La2Co2Ge2N (C2/m) was studied in PBEsol, where its lowest zone-center optical phonon frequency (negative if imaginary) equals 101.3 cm-1.
Within MACE-MPA-0 (machine-learned potential), NbFe3Ga2 (P-3m1) is found to have a lowest zone-center optical phonon frequency (negative if imaginary) of 69.93 cm-1.